Simulation summary

Ag4TiSiTe6 (Cm) by DFT (PBEsol) → enthalpy of mixing ΔH_mix from the Cmc21 end members Ag2TiTe3 and Ag2SiTe3 -1.953 meV atom⁻¹